Q: What does DFT-PBEsol give for the point defect N_O in body-centered tetragonal ZnO ((001)-oriented, in-plane biaxial strain of +3%, 1 of 16 sites doped)?
A: The largest local spin magnetic moment μ_spin is 0.267 μ_B.

Task: estimate the DFT (LDA) result for Pb substituting for In (next to 4 Sb) in In2Ga4AsSb5 in Pm (1 in 4).
Answer: density of states N(E) averaged over approximately E_F ± 0.4 eV 0.139 states/eV per atom

Task: estimate the DFT-PBEsol result for a (110) slab of c-BN (d_slab = 7.7 Å).
Answer: electron affinity (EA) 4.26 eV
Experiment gives BN (cubic, F-43m) an electron affinity of -0.3 eV.

Task: estimate the r²SCAN+rVV10 result for the point defect Vac_Hf[0] (site 3 of 3) in trigonal Hf5NbC6 in P-3m1, no. 164 (48-site supercell).
Answer: density of states N(E) averaged over approximately E_F ± 0.4 eV 0.196 states/eV per atom

Task: estimate the revTPSS result for monoclinic Ta4NbVC4 in C2/m, no. 12.
Answer: density of states N(E) averaged over approximately E_F ± 0.4 eV 0.375 states/eV per atom

Task: estimate the DFT-PBEsol result for the point defect As_Ge (site 5 of 5) in orthorhombic ordered Sn0.2Ge0.8 in Imm2, no. 44 (12.5% As doping).
Answer: unit cell dimension a 4.359 Å, lattice parameter b 20.45 Å, c lattice constant 5.708 Å, avg. dopant–NN distance (4 neighbors) 2.489 Å and volumetric strain based on volume per atom 1.375 %

Q: What does DFT-HSE06 give for the (11-20) surface of Pb2SSe in R-3m (8.5 Å film)?
A: The electron affinity (EA) is 3.24 eV.

Q: What does DFT-PBEsol give for Cs2SnI3Cl3 in Fmm2?
A: The direction-averaged hole mass m_h (harmonic mean) is 0.796 m₀.

Task: estimate the DFT-PBE result for tetragonal BaCoNiAs2 in I-4m2, no. 119.
Answer: density of states N(E) averaged over approximately E_F ± 0.2 eV 0.915 states/eV per atom, electron spin polarization in an energy window around E_F -14.21 % and largest local spin magnetic moment μ_spin 0.929 μ_B

Q: What does DFT-PBE give for the point defect O_i[0] in cristobalite-like BPO4 (48-site supercell)?
A: The calculated maximum bandgap in the neighbourhood of the Fermi energy is 4.732 eV and the calculated highest occupied to lowest unoccupied eigenvalue gap is 4.732 eV.

Q: What does LDA+SOC give for an isolated sheet of monoclinic TiSbSe2Te2 in Pm, no. 6 (1 monolayer) (remark: doubtful)?
A: The electron work function is 5.42 eV.

Q: What does DFT-r2SCAN give for monoclinic ordered Sn0.25Ge0.75O2 in C2, no. 5?
A: The avg. distance from Ge to its 4 NNs is 1.748 Å.